DFT results

Q: What does r2SCAN+rVV10//rev-vdW-DF2 give for CH3CH(CH3)OH* → CH3CH(CH3)O* + H* on Ru(0001) precovered with 0.6 cymene nm⁻² (1.59 nm² cell, cymene: p-cymene) (remark: the same calculation in rev-vdW-DF2 missed its lab check on clean surfaces' barriers)?
A: The intrinsic activation energy of the surface step, from the adsorbed reactant is 0.70 eV.